DFT results

We ran BLYP on intermetallic WMn₄Ru [F4̄3m] (remark: doubtful: the average over energy may be far from the value at the Fermi level itself, and can even change the other way) and found that its N(E) within ~0.4 eV of EF is 1.300 states/eV per atom.
We ran TM on a Ga_Ge center in calcium yttrium gold germanide CaYAuGe [F4̄3m] (1 in 8) and found that its N(E) within ~0.4 eV of EF is 0.336 states/eV per atom.
When a Pt_Ca× center in intermetallic CaPtAl [Pbcm] (24-atom cell) is calculated with optB88-vdW, the N(E) within ~0.4 eV of EF is 0.435 states/eV per atom.
When intermetallic YPdAl₅ [P4/mmm] is calculated with r2SCAN, the N(E) within ~0.4 eV of EF is 0.283 states/eV per atom.
When a V_Pd× center in intermetallic PdZn₃ [I4/mmm] (36-atom cell) is calculated with r2SCAN, the N(E) within ~0.4 eV of EF is 0.234 states/eV per atom.
When a neutral Nb-on-Sc antisite in Sc2NbZn [P4/mmm] (32-atom cell) is calculated with PBEsol, the N(E) within ~0.4 eV of EF is 0.977 states/eV per atom.
We ran HSE06 on the nickel tin antimonide Ni₃Sn₂Sb₂ [P1] and found that its N(E) within ~0.4 eV of EF is 0.322 states/eV per atom.
When Cl substituting for S (next to 3 Ta) in TaSn2S2Se4 [P3m1] (1 in 8) is calculated with mBEEF (remark: doubtful: the average over energy may be far from the value at the Fermi level itself, and can even change the other way), the N(E) within ~0.4 eV of EF is 0.199 states/eV per atom.
We ran HSE06 on a Zn_Cu center in vanadium gold copper carbide V₄AuCuC₂ [P6̄m2] (1 in 4) and found that its N(E) within ~0.4 eV of EF is 0.465 states/eV per atom.
When Sc2Cu10Ga13Si [Cm] is calculated with LDA, the N(E) within ~0.4 eV of EF is 0.271 states/eV per atom.
When NbTi2Si3C6 [P3m1] is calculated with AM05, the N(E) within ~0.4 eV of EF is 0.255 states/eV per atom.
We ran HSE06 on a Tl_Al center in intermetallic V₃W₂Al [P4/mmm] (1 in 4) (remark: doubtful: the average over energy may be far from the value at the Fermi level itself, and can even change the other way) and found that its N(E) within ~0.4 eV of EF is 0.512 states/eV per atom.